Calculated properties

* Mn at the symmetric Σ9 (221)[1$\bar{1}$0] tilt GB in Mo (bcc), on Mo sites, solute coverage 1.12 atoms/nm²: r2SCAN shortest Mn-Mo distance 2.35 Å, Bader charge of the Mn solute -0.15 e, expansion normal to the boundary, relative to the clean one -0.05 Å
* cubic Sc2O3 in Ia-3, Be on Sc's site, on the 24d site with 6 O neighbours at a mean 2.12 Å: G0W0@r2SCAN + r2SCAN relaxation energies (remark: a charge may not be stable; the host's gap may be too narrow; the carriers probably lie mostly on the host's atoms; not converged with the cell's size; not checked against measurements) transition level above valence band (+3/+2) 1.04 eV, transition level above valence band (+2/+1) 0.48 eV
* O vacancy with added 2 H near the interface of SiO2 on the polar faces of 4H-SiC, 2.6 Å from interface 1 on the amorphous SiO$_{2}$ side, Si-face (0001) 4H-SiC/SiO$_{2}$ interface: HISS (remark: one site in one model; the carrier is trapped on other atoms nearby; includes a wider rearrangement of the stack; its rebonding leaves an atom further out short of a bond; not checked against measurements) binding energy (positive if bound) relative to 2 free H atoms (charge +1 before and after) 5.65 eV
* 4H-SiC(0001) with one H on each top Si atom, after adsorbing 6.1 HCl per nm², simulation cell with a 0.98 nm² cross-section parallel to the surface: r2SCAN+rVV10 (remark: a rebuilt layer, which a real surface needn't reach; on the hexagonally stacked one of this polytype's two terraces) mean Bader charge after the modification (lifted surface C bonded to 1 H of the added atoms) -1.83 e
* RuAl in Pm-3m, antisite disorder, long-range order parameter 0.51, where 1 is ordered and 0 random, begun with parallel moments, atoms at rest, averaged over directions: PBEsol + Kubo-Greenwood (remark: not checked against measurements; relaxed without spin) residual resistivity of one spin channel alone (spin parallel to the starting moments) 460 μΩ cm, residual resistivity of one spin channel alone (spin antiparallel to the starting moments) 450 μΩ cm
* amorphous 1:4:1 indium-gallium-zinc oxide, O atom (neighbours Ga at 1.87 Å (which has 4 O), Ga at 1.94 Å (4 O), Ga at 2.07 Å (5 O), In at 2.43 Å (6 O); 3.42 Å from the defect) at an O vacancy holding one H (charge +1; as H on metal; the missing O was bonded to 1 In, 1 Ga and 2 Zn; nearest metals Zn at 1.9 Å, Zn at 1.9 Å, In at 2.2 Å, Ga at 2.5 Å and Ga at 3.6 Å): r2SCAN (remark: such values missed their lab check; a learned potential made the glass) quadrupole coupling C_Q of ¹⁷O 2.42 MHz, field-gradient asymmetry η 0.72
* α-Al$_{2}$O$_{3}$ (0001) (hydroxylated, bridging OH: 15.3 nm⁻²), N atom (in C12H29N3Ta; bonded to C and Ta) of the adsorbed product of the step O-H* + Ta(NtBu)(NEt2)3 → O-Ta(NtBu)(NEt2)2* + HNEt2, coverage 0.73 × 10¹⁴ cm⁻²: HSE06 ΔSCF on r2SCAN+rVV10 geometries (remark: its lab check passed, but had no case like this; the product may have lower forms) core-level N 1s binding energy (from the vacuum level of the adsorbate-free surface, calibrated to one measured line) 400.37 eV
* low-cristobalite SiO$_{2}$(101) carrying 4.9 single (Q³) SiOH groups per 100 Å², reaction O-SiCl3* + H2 → O-SiHCl2* + HCl (co-reactant's ligand exchange; following O-H* + SiCl4 → O-SiCl3* + HCl; the grafted Si is bonded to one O of the surface), calculated in a cell of 1.63 square nanometers: HSE06-D3(BJ)//r2SCAN+rVV10 calculated gap of the thin slab with its surface states (before the step) 7.70 eV, highest occupied level of the slab (before the step, relative to vacuum) -9.14 eV, lowest unoccupied level of the slab (before the step, relative to vacuum) -1.44 eV, calculated gap of the thin slab with its surface states (at the transition state) 6.15 eV, calculated gap of the thin slab with its surface states (after the step, with any gaseous product gone) 7.65 eV, highest occupied level of the slab (after the step, with any gaseous product gone, relative to vacuum) -8.94 eV